First-principles data

At the r²SCAN level, Cs2RbSrSiS4Br [P21/c, monoclinic] shows a computed band gap of 3.8 eV.
According to r2SCAN+U, Fe3WO6 [P1] has a computed band gap of 1.6 eV.